Calculated properties

## zinc blende GaSb (F-43m), tantalum-on-gallium substitution, charge q = 0, 2S = 2
r2SCAN meta-GGA results
displacement of Ta from the lattice site: 0.00 Å

## β-Ga2O3 (C2/m), calcium–aluminum complex (Ca(Ga)–Al(Ga)), charge 0, spin 1/2, on the Ga site with 6 O at a mean 2.00 Å and the Ga site with 6 O at a mean 2.00 Å, about C1 symmetry, nucleus: O with 3 Ga at 1.84 to 1.96 Å, 2.89 Å from the atom with the most spin
r2SCAN on HSE06 geometries results
quadrupole coupling eQVzz/h of ¹⁷O: 3.91 MHz
net spin on the atom (in its Voronoi cell): 0.064 electrons